{"compound": "monoclinic Cu2CdGeSeS3", "space_group": "Cm", "system": "at a temperature of 300 K", "method": "DFT (r2SCAN)", "lattice thermal conductivity [W m-1 K-1]": 4.2, "lattice thermal conductivity without isotope scattering [W m-1 K-1]": 4.2, "κ_lat (grain size 100 nm) [W m-1 K-1]": 1.9, "lattice component of thermal diffusivity [mm²/s]": 2.3, "constant-volume heat capacity [MJ/(m³ K)]": 1.86, "anharmonic linewidth/frequency (heat-capacity-weighted, %)": 2.8}
{"compound": "orthorhombic AgCu2PS4", "space_group": "Pmn2_1", "system": "CB electrons", "method": "HSE06+SOC", "Seebeck coefficient S at T = 600 K and doping concentration 1e+18 cm⁻³ [μV/K]": -530, "Seebeck coefficient S at T = 600 K and doping concentration 1e+19 cm⁻³ [μV/K]": -344, "Seebeck coefficient S at T = 600 K and doping concentration 1e+20 cm⁻³ [μV/K]": -211, "Seebeck coefficient S at T = 600 K and doping concentration 1e+21 cm⁻³ [μV/K]": -106}